Calculated properties

At the DFT-r2SCAN level, MgKAsO4 (space group R-3, no. 148) shows a net magnetic moment μ of 0.00 μB per atom.
According to r²SCAN+rVV10, Ba2GeP2 (space group P21/c, no. 14) has a net magnetic moment μ of 0.00 μB per atom.
At the DFT-r2SCAN level, Sn2Pd8As (space group P4/mmm, no. 123) shows a net magnetic moment μ of 0.00 μB per atom.
At the DFT-r2SCAN level, DyAg4Cd (space group F-43m) (remark: 4f moments left out) shows a net magnetic moment μ of 0.00 μB per atom.
According to DFT-r2SCAN, Ni2Se (space group Cmcm, no. 63) (remark: the magnetic order is undecided) has a net magnetic moment μ of 0.00 μB per atom.
At the DFT-r2SCAN level, AlGaGd (space group P-6m2, no. 187) shows a net magnetic moment μ of 0.00 μB per atom.
According to DFT-r2SCAN, WVTa (space group I4mm, no. 107) has a net magnetic moment μ of 0.00 μB per atom.
At the DFT-r2SCAN level, Pt3Sc4Li (space group I4/mmm, no. 139) shows a net magnetic moment μ of 0.00 μB per atom.
At the DFT-HSE06 level, LiNbO3-type ScFeO3 (space group R3c, no. 161) shows a net magnetic moment μ of 0.00 μB per atom.
At the DFT-r2SCAN level, HgZr3 (space group Pm-3n, no. 223) shows a net magnetic moment μ of 0.00 μB per atom.
According to r²SCAN+rVV10, A15 IrV3 (space group Pm-3n, no. 223) has a net magnetic moment μ of 0.00 μB per atom.
According to r²SCAN+rVV10, CuKTe2 (space group P42/ncm, no. 138) has a net magnetic moment μ of 0.00 μB per atom.
At the DFT-r2SCAN level, V7RhAg8F48 (space group R-3, no. 148) (remark: the magnetic order is undecided) shows a net magnetic moment μ of 0.03 μB per atom.
According to DFT-r2SCAN, CaRu4Bi12 (space group Im-3) (remark: the magnetic order is undecided) has a net magnetic moment μ of 0.03 μB per atom.
At the DFT-r2SCAN level, Pt4Ba2As2P (space group I-4m2, no. 119) shows a net magnetic moment μ of 0.00 μB per atom.
According to DFT-r2SCAN, Sc4RuCu3 (space group P4/mmm) has a net magnetic moment μ of 0.00 μB per atom.